DFT results

According to HSE06, O vacancy with added H near the amorphous SiO2/amorphous InGaZnO4 interface (model 2) (d_int = 3.2 Å (in a-InGaZnO4, from interface #1)) (remark: one site in one model; one charge is only metastable; the passivant doesn't stay bonded at the defect; includes a wider rearrangement of the stack; an unsure charge correction; this method missed its lab check) has a Fermi level above the amorphous InGaZnO4 VBM at which charge states +3 and +2 have equal formation energy of 4.01 eV.
According to HSE06, tin substituting for gallium together with added hydrogen near the amorphous Al2O3/amorphous InGaZnO4 interface (d_int = 0.6 Å (in a-InGaZnO4, from interface #1)) (remark: one site in one model; a metastable level; includes a wider rearrangement of the stack; this method missed its lab check) has a Fermi level above the amorphous InGaZnO4 VBM at which charge states +1 and 0 have equal formation energy of 1.59 eV.